HSE06 hybrid DFT run on α-GaN, Ga vacancy defect adjacent to an O-on-N substitution, charge -1, spin 1/2, about C1 symmetry, nucleus: Ga with 4 N at 1.92 to 1.96 Å, 1.92 Å from the atom with the most spin (remark: the isotropic part lacks core polarization) finished: gallium-69 hyperfine parameter along the principal axis of weakest coupling = -99.3 MHz, gallium-69 hyperfine parameter along the principal axis of second-strongest coupling = -102 MHz, ⁶⁹Ga principal hyperfine coupling constant (largest in magnitude) = -102 MHz